DFT results

PBE0-D3(BJ)//ωB97X-D3(BJ) run on CF₃-loss channel giving rearranged [La(CF₃)]⁻ in gas-phase DEA to La(CF₃)₂ (remark: not checked against measurements; the neutral has a lower form) finished: thermodynamic threshold (T = 0 K) = 0.41 eV
PBE0-D3(BJ)//ωB97X-D3(BJ) run on gas-phase ion-pair formation e⁻ + Hf(EtCp)(NMe2)2 → Hf(EtCp)(NMe2)⁺ (rearranged) + NMe2⁻ + e⁻ (remark: not checked against measurements) finished: thermodynamic threshold (T = 0 K) = 8.52 eV
PBE0-D3(BJ)//ωB97X-D3(BJ) run on gas-phase dissociative ionization e⁻ + C3H6 → allyl⁺ + H + 2 e⁻, parent molecule: propene, allyl: allyl radical finished: thermodynamic threshold (T = 0 K) = 11.71 eV
PBE0-D3(BJ)//ωB97X-D3(BJ) run on gas-phase dissociative ionization e⁻ + Ru(PhEt)(C4H6) → Ru(PhEt)⁺ + 1,3-C4H6 + 2 e⁻, PhEt: ethylbenzene, ligand: butadiene (remark: not checked against measurements) finished: thermodynamic threshold (T = 0 K) = 9.61 eV
r2SCAN-D4//ωB97X-D3(BJ) run on gas-phase ion-pair formation e⁻ + InMe(SiMe3) → In(SiMe3)⁺ + CH3⁻ + e⁻ (remark: not checked against measurements) finished: thermodynamic threshold (T = 0 K) = 7.72 eV
r2SCAN-D4//ωB97X-D3(BJ) run on gas-phase dissociative ionization e⁻ + BMe2(NSi2H6) → BMe2⁺ + NSi2H6 + 2 e⁻ (remark: not checked against measurements) finished: thermodynamic threshold (T = 0 K) = 11.48 eV
B2GP-PLYP-D3(BJ)//ωB97X-D3(BJ) run on gas-phase dissociative ionization e⁻ + C6F14 → n-C4F9 + C2F5⁺ + 2 e⁻, parent molecule: perfluorohexane (remark: this method's mean absolute error is over its lab check's limit) finished: thermodynamic threshold (T = 0 K) = 12.82 eV
ωB97M-V//ωB97X-D3(BJ) run on CBrI⁻ formation by electron attachment to gas-phase CBrI₂ with loss of a neutral iodine atom (remark: not checked against measurements) finished: thermodynamic threshold (T = 0 K) = -0.30 eV
r2SCAN-D4//ωB97X-D3(BJ) run on gas-phase dissociative electron attachment e⁻ + IrH(chd) → IrH⁻ + chd, chd: 1,3-cyclohexadiene (remark: not checked against measurements) finished: thermodynamic threshold (T = 0 K) = 1.95 eV
ωB97M-V//ωB97X-D3(BJ) run on gas-phase dissociative electron attachment e⁻ + AlH2(OSiMe3) → AlH(OSiMe3) + H⁻ (remark: not checked against measurements) finished: thermodynamic threshold (T = 0 K) = 2.88 eV
r2SCAN-D4//ωB97X-D3(BJ) run on the gas-phase dissociative ionization e⁻ + GeMeF → GeF⁺ + CH3 + 2 e⁻ (remark: not checked against measurements) finished: thermodynamic threshold (T = 0 K) = 10.24 eV
r2SCAN-D4//ωB97X-D3(BJ) run on the gas-phase dissociative electron attachment e⁻ + SnF4(NH3) → SnF3(NH3)⁻ (as loosely held pieces) + F (remark: not checked against measurements) finished: thermodynamic threshold (T = 0 K) = 1.35 eV
ωB97M-V//ωB97X-D3(BJ) run on the gas-phase ion-pair formation e⁻ + n-Si4H10 → SiH3SiHSiH2SiH3⁺ + H⁻ + e⁻, parent molecule: tetrasilane (remark: not checked against measurements) finished: thermodynamic threshold (T = 0 K) = 9.48 eV
B2GP-PLYP-D3(BJ)//ωB97X-D3(BJ) run on gas-phase negative ion formation via e⁻ + TiCl₂(OH) → TiCl(OH) + Cl⁻ (remark: not checked against measurements) finished: thermodynamic threshold (T = 0 K) = 1.16 eV
B2GP-PLYP-D3(BJ)//ωB97X-D3(BJ) run on gas-phase ion-pair formation e⁻ + GaMe2(CH2tBu) → GaMe2⁻ + CH2tBu⁺ (rearranged) + e⁻ (remark: not checked against measurements) finished: thermodynamic threshold (T = 0 K) = 8.63 eV
ωB97M-V//ωB97X-D3(BJ) run on gas-phase dissociative electron attachment e⁻ + SiCpH2 → SiH2 + Cp⁻ (remark: not checked against measurements) finished: thermodynamic threshold (T = 0 K) = 0.11 eV